DFT results

* MoOCl3 on O/Mo(110) at an O precoverage of 5.3 atoms/nm², 1.12 nm² surface supercell: rev-vdW-DF2 (remark: this method missed its lab check on clean surfaces; it may split as it lands) adsorption energy (negative values indicate binding) -4.33 eV
* monoclinic hafnium oxide in P21/c, Al replacing Hf (Al_{Hf}), charge +1, spin 1, about C1 symmetry, nucleus: O with 3 Hf at 2.03 to 2.18 Å, 2.71 Å from the atom with the most spin: DFT-HSE06 (remark: a lower, rearranged state exists) Fermi contact hyperfine coupling a_iso of ¹⁷O -5.64 MHz, b(¹⁷O) in A∥ = a + 2b -4.41 MHz, atomic spin population (Voronoi partitioning) 0.052 electrons, Ns↑ − Ns↓ in the atom's PAW sphere 0.002 electrons, spin-up minus spin-down p occupation in the atom's PAW sphere 0.048 electrons
* CH2CH2OH(a) → CH2CHOH(a) + H(a) on the Pt(111) facet: r2SCAN+rVV10//rev-vdW-DF2 (remark: not checked against measurements) reaction energy for separately adsorbed reactants and products -0.42 eV
* one V atom on free-standing monolayer 1H-WS2 with a vacancy of one W and all its six S neighbours, where it lands, in a periodic sheet of 74 atoms: HSE06+rVV10 on r2SCAN+rVV10 geometries highest occupied level relative to vacuum on the atom side -5.96 eV, LUMO level, with the atom-side vacuum level as zero -5.30 eV
* reaction Ru(CH2CHCHCH2)(PhEt)(g) + 11/3 O3(g) → Ru(s) + PhEt(g) + 4 CO2(g) + 3 H2O(g), PhEt: ethylbenzene: ωB97M-V with measured sublimation enthalpies (remark: this method missed its lab check) ΔH_298K for the reaction -32.51 eV
* amorphous multicomponent oxide with In, Ga and Zn cations in a mole ratio of 2:1:3, In atom (with a share of the trapped electrons; neighbours O at 2.07, 2.19, 2.24 and 2.34 Å; nearest metal In at 2.98 Å; 3.42 Å from the defect) at an O vacancy holding one H (charge -1; as H on metal; the missing O was bonded to 2 In and 1 Zn; nearest metals Zn at 1.8 Å, In at 2.1 Å, In at 2.3 Å, In at 3.3 Å and In at 3.4 Å): DFT-r2SCAN (remark: a learned potential made the glass; metals trap two of the electrons, and in HSE06 such forms are almost never as stable as charge +1; includes a lasting rearrangement of the glass) increase in s-electron count within the atomic sphere relative to the same atom without the defect 0.09
* the gas-phase dissociative electron attachment e⁻ + HOCH2CH2OH → HOCHCH2OH⁻ (as loosely held pieces) + H, parent molecule: ethylene glycol: ωB97M-V//ωB97X-D3(BJ) (remark: not checked against measurements) thermochemical threshold at 0 K 1.34 eV
* second saddle point along the reaction coordinate for Si–O cleavage by OH⁻ in water (SiO2 modeled as a Si(OSiH3)2(OH)-OSiH3 cluster), 3 further explicit waters, etchant at 1 mol/L, associative path; at this point: Si-O breaks: B3LYP-D4/C-PCM d(Si–O) for the bond to the leaving group 2.322 Å, imaginary frequency magnitude 164 cm^-1